formula  symmetry  system  method  remark  result  experimental value
Si16BC14N  P1  -  DFT-r2SCAN  -  formation energy -0.30 eV per atom  -
WFe2B2  P4/mbm, No. 127  -  DFT-r2SCAN  -  largest atomic moment 2.77 μB; magnetisation 0.88 T; size of the spin polarisation at Fermi level 30 %; lead of parallel spins over the best other order -15 meV per magnetic atom  -
LiRh3Ge6  P-3m1, No. 164  -  DFT-r2SCAN  -  width of the hyperbolic range of photon energy 0.00 eV; chroma C* 7; lightness L* 77; redness a* 5; yellowness b* 4; least plasma energy over polarisations 5.41 eV  -
Hf2TiInB4  P-6m2, No. 187  -  DFT-PBEsol  -  formation energy -0.88 eV per atom  -
Heusler Fe2TiGe  -  temperature: 300  Boltzmann equation in the hybrid HSE06  -  mean lattice thermal conductivity in HSE06 at 300 K 49.3 W/(m K); lattice thermal conductivity in its worst direction at 300 K by the Boltzmann equation in HSE06 49.31 W/(m K); ratio of the best direction's lattice thermal conductivity to the worst's at 300 K by the Boltzmann equation in HSE06 1.00; mean width of the phonons, as a share of their frequency, at 300 K by the Boltzmann equation in HSE06 0.13 %; share of the lattice thermal conductivity that is tunnelling between modes at 300 K by the Boltzmann equation in HSE06 0.27 %  -
Tl3AsS3  R3m, No. 160  temperature: 600, bands: hse06, carriers: electrons, doping: 19  phonons at Γ and the response to a field (r2SCAN+rVV10)  -  static permittivity, as AMSET was given it 22.4; polar phonon's effective energy 18 meV  -
Ni3O4  Cmmm  temperature: 300  r2SCAN+U  without scattering by spins  lattice thermal conductivity in its best direction at 300 K by the Boltzmann equation in r2SCAN+U 35.69 W/(m K); mean lattice thermal conductivity with one isotope of each element at 300 K by the Boltzmann equation in r2SCAN+U 24.65 W/(m K); lattice thermal conductivity along a at 300 K by the Boltzmann equation in r2SCAN+U 18.01 W/(m K); lattice thermal conductivity along b at 300 K by the Boltzmann equation in r2SCAN+U 17.46 W/(m K); lattice thermal conductivity along c at 300 K by the Boltzmann equation in r2SCAN+U 35.69 W/(m K)  -
(211)-oriented NaPbPt6O8 surface  Pm-3, No. 200  -  DFT-PBEsol  -  surface energy 1.15 J/m²  -
La2MgPd3Be12  P6/mmm, No. 191  -  DFT-r2SCAN  -  formation energy -0.22 eV per atom  -
TaNb2Se  P4/nmm, No. 129  -  DFT-PBEsol  -  formation energy -0.42 eV per atom  -
K3NaLi2P18  P1, No. 1  -  DFT-HSE06  -  volume 25.9 Å³ per atom  -
(110)-oriented Cs2MgSnTe4 surface  I-42m, No. 121  -  r2SCAN+rVV10  may be polar  surface energy 0.68 J/m²  -
Bi4Se2S  R-3m  -  r2SCAN+rVV10  -  plasma frequency along a 1.26 eV; plasma frequency along b 1.26 eV; plasma frequency along c 0.76 eV; highest plasma frequency of any direction 1.26 eV  -
BaSrAuP  F-43m, No. 216  -  r2SCAN+rVV10  -  volume 28.1 Å³ per atom  -
Ti2Co21B6  Fm-3m, No. 225  -  DFT-PBEsol  -  mean spin polarisation of a current that phonons alone scatter 69 %; largest spin polarisation along any direction of a current that phonons alone scatter 69 %; size of the mean spin polarisation of a current that phonons alone scatter 69 %; phonon-limited resistivity at 300 K along the best direction 31.75 μΩ cm  -
InSnBi  R3m  -  r2SCAN+rVV10  -  volume 28.7 Å³ per atom  -
Cu3Au3Ta2Te8  R3m, No. 160  temperature: 600, bands: hse06, carriers: holes, doping: 19  strained cells' stresses (r2SCAN)  -  longitudinal modulus, as AMSET was given it 57 GPa  -
CdI2-type tin diselenide  -  -  full matrix elements in PBEsol, on HSE06's bands  -  electron mobility from full matrix elements 180 cm²/(V s)  -
MgCd2As2  I4_1/acd, No. 142  temperature: 300  r2SCAN+rVV10  -  lattice thermal conductivity along c at 300 K by the Boltzmann equation in r2SCAN 0.70 W/(m K)  -
MgV2O5  Cmcm, No. 63  -  r2SCAN+U  -  bulk modulus 111 GPa  -
HfOS  R3m  wavelength: 355, thickness: 2000, diameter: 80, bias: 5, gap: HSE06, bands: semilocal  a photodiode's simulation (drift-diffusion, with HSE06's gap and AMSET on r2SCAN's bands)  -  quantum efficiency at 355 nm 100 %  -
Cs2SeO4  Pnma  -  DFT-HSE06  -  formation energy -1.44 eV per atom  formation enthalpy -1138.7 kJ/mol, or -1.686 eV/atom (single crystal, 298.15 K, solution calorimetry)
alpha-gallium oxyhydroxide  Pnma, No. 62  -  DD-r2SCANH with spin-orbit coupling  -  computed band gap 6.95 eV  GaO(OH) (α, Pnma): optical gap 5.27 eV (direct allowed transition, sol-gel dip-coated film on quartz, UV-VIS absorption)
Ho4In2O9  Cmc2_1, No. 36  wavelength: 213, thickness: 1200, diameter: 40, bias: 3, gap: HSE06, bands: semilocal  a photodiode's simulation (drift-diffusion, with HSE06's gap and AMSET on r2SCAN's bands)  -  photodiode bandwidth 10.85 GHz; quantum efficiency at 213 nm 100 %; bandwidth-efficiency product 10.85 GHz; saturation current density 1405.3 A/cm²  -
InGa12AlN14  P3, No. 143  -  AMSET (r2SCAN's bands fitted to HSE06's, with spin-orbit coupling)  -  share of polar phonons in the pure crystal's scattering of holes at 300 K 68 %; ratio of the best axis's peak power factor with holes at 300 K by AMSET to the worst axis's at that doping 1.1; peak power factor with holes at 300 K by AMSET along the best axis 30.9 μW/(cm K²); conductivity with 10¹⁹ holes per cm³ at 300 K by AMSET 47 S/cm; mobility with 10¹⁹ holes per cm³ at 300 K by AMSET 29 cm²/(V s)  -
La2IrSi  Amm2, No. 38  -  DFT-r2SCAN  -  density 8.18 g/cm³; energy above competing phases 66 meV/atom; cohesive energy 5.74 eV/atom; states at Fermi level 0.85 per eV per atom  -
ZrNb2  P4/nmm, No. 129  -  r2SCAN+D4  -  formation energy 0.06 eV per atom  -
Ag2SiSeS2  Cmc21  -  r2SCAN+rVV10  -  net magnetic moment 0.00 μB per atom  -
YSF (yttrium fluorosulfide)  P-6m2, No. 187  -  DFT-r2SCAN  -  bulk modulus 110 GPa  -
BiAl4Sn3P4S20Br  P1, No. 1  -  DFT-HSE06  -  computed band gap 1.95 eV  -
YBeSi  P6_3/mmc, No. 194  -  DFT-PBEsol  -  net magnetic moment 0.00 μB per atom  -
(0001)-oriented BiSbAsTe3SI surface  R3m, No. 160  -  r2SCAN+rVV10  -  surface energy 0.15 J/m²  -